Mn3(SeO3)4 in P-1, scheme: MBD-FI, parts: layers by HSE06 without dispersion (on r2SCAN+U+rVV10's structures) → E_exf (HSE06, no dispersion) 1.8 meV Å⁻²
Ta4Se9 in R3m, no. 160, scheme: MBD-FI, parts: layers by HSE06 without dispersion (on r2SCAN+D4's structures) → E_exf (HSE06, no dispersion) 0.8 meV Å⁻²
PdVTe2 in Pmna, no. 53, scheme: MBD-FI, parts: layers by HSE06 without dispersion (on r2SCAN+rVV10's structures) → E_exf (HSE06, no dispersion) 0.6 meV Å⁻²
GeSeS in C2/c, no. 15, scheme: MBD-FI, parts: layers by HSE06 without dispersion (on r2SCAN+D4's structures) → E_exf (HSE06, no dispersion) -0.7 meV Å⁻²
Ta4TeS7 in P3m1, scheme: MBD-FI, parts: layers by HSE06 without dispersion (on r2SCAN+rVV10's structures) → E_exf (HSE06, no dispersion) -0.7 meV Å⁻²
Li5Ta24Se49 in P3m1, no. 156, scheme: MBD-FI, parts: layers by HSE06 without dispersion (on r2SCAN+rVV10's structures) → E_exf (HSE06, no dispersion) 0.0 meV Å⁻²